Computed values

| Crystal | Space group | Method | Computed E$_{g}$ [eV] |
|---|---|---|---|
| BaCaAl$_{4}$O$_{8}$ | P$\bar{3}$1m, trigonal | HSE06 hybrid DFT | 6.3 |
| V$_{2}$O$_{3}$F$_{3}$ | P1, triclinic | HSE06 hybrid DFT | 2.4 |
| Ba3P3O10Cl | Pca21 | HSE06 hybrid DFT | 7.0 |
| MnIn$_{2}$AlSe$_{6}$ | C2/c, monoclinic | HSE06 hybrid DFT | 0.3 |
| Ce$_{2}$ONTe | I$\bar{4}$m2, tetragonal | HSE06 hybrid DFT | 0.4 |
| NaFeCl$_{3}$ | P2$_{1}$/m, monoclinic | HSE06 hybrid DFT | 3.8 |
| C$_{17}$H$_{16}$N$_{2}$ | P$\bar{1}$, triclinic | HSE06 hybrid DFT | 3.6 |
| K$_{2}$NpF$_{8}$ | I4/mmm, tetragonal | HSE06 hybrid DFT | 3.3 |
| AgRhF$_{4}$ | P2$_{1}$/c, monoclinic | GW (G0W0@r2SCAN) | 2.6 |
| MnCr$_{2}$GeS$_{6}$ | R3, rhombohedral | HSE06 hybrid DFT | 1.3 |
| RaLaNiRuO$_{6}$ | I$\bar{4}$, tetragonal | HSE06 hybrid DFT | 2.5 |
| In$_{2}$TeSe$_{2}$ | I4$_{1}$md, tetragonal | HSE06 hybrid DFT | 2.2 |
| YNi2Si | Pnma | r2SCAN meta-GGA | 0.0 |
| Na$_{2}$BaNpCl$_{8}$ | P2/m, monoclinic | HSE06 hybrid DFT | 2.6 |
| GeSb$_{4}$Se$_{7}$ | P$\bar{3}$m1, trigonal | GW (G0W0@HSE06) | 0.5 |
| La9Sn3N2 | P-3m1 | r2SCAN meta-GGA | 0.0 |
| LiBaAuSe$_{2}$ | Cmme, orthorhombic | HSE06 hybrid DFT | 1.7 |
| BiSc$_{6}$Se$_{4}$ | Cmcm, orthorhombic | HSE06 hybrid DFT | 0.0 |
| La$_{4}$Rh$_{7}$Ga$_{6}$ | Im$\bar{3}$m, cubic | r2SCAN meta-GGA | 0.0 |
| YNi$_{4}$Pt | Cmmm, orthorhombic | r2SCAN meta-GGA | 0.0 |
| Sr$_{2}$Pd$_{3}$ZnAs$_{4}$ | P$\bar{4}$m2, tetragonal | r2SCAN meta-GGA | 0.0 |
| Cs$_{3}$NaNp$_{2}$O$_{9}$ | P$\bar{3}$m1, trigonal | HSE06 hybrid DFT | 2.8 |
| GaHPo | Cm | HSE06 hybrid DFT | 1.6 |
| Sr$_{9}$Ni$_{7}$O$_{21}$ | P1, triclinic | HSE06 hybrid DFT | 2.6 |